| crystal | symmetry | case | functional | remark | γ_surf [J m⁻²] |
|---|---|---|---|---|---|
| La2C2O | C2/c | (010) surface, 8.6 Å film | DFT (LDA) | doubtful: it includes the strain energy of another functional's geometry | 0.96 |
| Sc4O | Cmce, orthorhombic | (110) surface, 8.4 Å thick film | DFT-r2SCAN | doubtful: it includes the strain energy of another functional's geometry | 1.57 |
| Mg2La3In | P4/mmm, tetragonal | (110) surface, 5.5 Å thick film | DFT-r2SCAN | - | 0.82 |
| BaScAu | P4/nmm, tetragonal | (100) surface, 7.2 Å thick film | DFT-HSE06 | doubtful: it includes the strain energy of another functional's geometry | 0.70 |
| Ti2NbCo3 | Imma, orthorhombic | (001) surface, 11.7 Å thick film | DFT-HSE06 | doubtful: it includes the strain energy of another functional's geometry | 2.71 |
| AgAl | P4/mmm, tetragonal | (100) surface, 4.3 Å thick film | DFT-HSE06 | doubtful: it includes the strain energy of another functional's geometry | 0.93 |
| MgHgZnTe3 | Cm, monoclinic | (010) surface, 8.9 Å thick film | HSEsol | doubtful: it includes the strain energy of another functional's geometry | 0.28 |
| MgZrPdAg | F-43m, cubic | (110) surface, 4.6 Å thick film | PET-MAD-S 1.6 (machine-learned potential) | - | 1.29 |